First-principles data

Within r2SCAN+rVV10, Ca₃Ti₂O₇ (110) on an YScO₃ (110) substrate is found to have a work of separation W_sep of 2.22 J m-2, a minimum distance across the interface d_min of 1.89 angstrom and an interface dipole potential of -0.96 eV. YGa on CdTe(001) was studied in r2SCAN with HSE06 band edges (remark: this method failed its lab check), where its electron injection barrier equals 0.41 eV and its hole injection barrier equals 0.83 eV. Cu₂GeTe₃ (010) on a rhombohedral CuAlO₂ (011̄2) substrate was studied in r2SCAN+rVV10, where its minimum distance across the interface d_min equals 2.18 angstrom and its interface dipole potential equals 0.23 eV. a film of Dy₂O₂Te (102) on Ag₂BaGeS₄ (110) was studied in r2SCAN+rVV10 with HSE06 band edges (remark: 4f levels left out), where its band offset VBM(Dy₂O₂Te) − VBM(Ag₂BaGeS₄) equals 0.01 eV and its band offset CBM(Dy₂O₂Te) − CBM(Ag₂BaGeS₄) equals 0.05 eV. MgAg (100) on a Mg₂NF (001) substrate was studied in r2SCAN+rVV10, where its minimum distance across the interface d_min equals 2.35 angstrom and its interface dipole potential equals 1.13 eV. Within r2SCAN+rVV10 with HSE06 band edges, a film of Ba₅Ta₄O₁₅ (0001) on ScAl₃C₃ (0001) is found to have a band offset VBM(Ba₅Ta₄O₁₅) − VBM(ScAl₃C₃) of -4.01 eV and a band offset CBM(Ba₅Ta₄O₁₅) − CBM(ScAl₃C₃) of -0.39 eV. Within r2SCAN with HSE06 band edges, a crystalline TiVN₂ gate on a-Al₂O₃, with 7 interfacial O atoms per nm² (remark: a learned potential made the glass; doubtful) is found to have a hole injection barrier of 2.623 eV. Within DFT-r2SCAN, La in place of W at the interface of WSi2(110) on Si(001) (1.12×10¹⁴ per cm²) (remark: another sort of site lies lower; an idealized interface; this method failed its lab check) is found to have a Schottky barrier height for electrons of 0.40 eV and a hole barrier height of 0.38 eV.